With r²SCAN, we obtain for the (11$\bar{2}$0) facet of rhombohedral CuAl in R$\bar{3}$m (thickness t = 4.1 Å) a surface energy γ of 1.43 J/m².
With GGA-PBE, we obtain for the (1 1 0) facet of B2 TiOs (thickness t = 8.7 Å) (remark: doubtful: it includes the strain energy of another functional's geometry) a surface energy γ of 2.87 J/m².
Calculations on the (1 1 0) facet of orthorhombic FeCoPd$_2$ in Pmmm (thickness t = 8.7 Å) with GGA-PBE yield a surface energy γ of 1.55 J/m².
With GGA-PBE, we obtain for the (1 0 0) facet of monoclinic HfZr$_2$N$_3$ in P2$_1$/m (thickness t = 11.2 Å) a surface energy γ of 2.42 J/m².
Calculations on the (0 0 1) facet of rocksalt InN (thickness t = 4.7 Å) with GGA-PBEsol yield a surface energy γ of 0.91 J/m².
With WC, we obtain for the (1 1 0) facet of zincblende BP (thickness t = 11.3 Å) (remark: doubtful: it includes the strain energy of another functional's geometry) a surface energy γ of 2.15 J/m².
With GGA-PBEsol, we obtain for the (100) surface of CeRuPO in P4/nmm (4.0 Å film) a surface energy γ of 1.63 J/m².
Calculations on the (11$\bar{2}$0) facet of rhombohedral B$_4$N$_2$AsP in R3m (thickness t = 4.5 Å) with BLYP (remark: doubtful: it includes the strain energy of another functional's geometry) yield a surface energy γ of 0.14 J/m².
With r2SCAN+rVV10, we obtain for the (1 0 1) facet of tetragonal Bi$_2$O$_2$Se in I4/mmm (thickness t = 3.7 Å) (remark: doubtful: it includes the strain energy of another functional's geometry) a surface energy γ of 0.55 J/m².
When Ti (P63/mmc) is measured, the mean surface energy is 1.7 J/m². Calculations on the (11-20) surface of α-Ti in P63/mmc (8.7 Å film) with GGA-PBEsol yield a surface energy γ of 2.07 J/m².
With WC, we obtain for the (11-20) surface of InGaSb2 in P3m1 (6.7 Å film) (remark: doubtful: it includes the strain energy of another functional's geometry) a surface energy γ of 0.44 J/m².
With PET-OMAD-S (machine-learned potential), we obtain for the (0 1 0) facet of orthorhombic ordered Sc$_{0.6}$In$_{0.4}$N in Immm (thickness t = 9.2 Å) a surface energy γ of 1.05 J/m².
Calculations on the (0 1 0) facet of beta-Ga$_2$Se$_3$ (thickness t = 5.8 Å) with LDA (remark: doubtful: it includes the strain energy of another functional's geometry) yield a surface energy γ of 0.50 J/m².
With PET-OMat-S (machine-learned potential), we obtain for the (111) surface of L12 Ni3Fe in Pm-3m (4.1 Å film) a surface energy γ of 2.05 J/m².
With PBE+D3, we obtain for the (11$\bar{2}$0) facet of rhombohedral InAlO$_3$ in R3c (thickness t = 10.3 Å) (remark: doubtful: it includes the strain energy of another functional's geometry) a surface energy γ of 1.59 J/m².
With AM05, we obtain for the (0 1 0) facet of γ-Y$_2$Si$_2$O$_7$ in P2$_1$/c (thickness t = 5.4 Å) (remark: doubtful: it includes the strain energy of another functional's geometry) a surface energy γ of 1.17 J/m².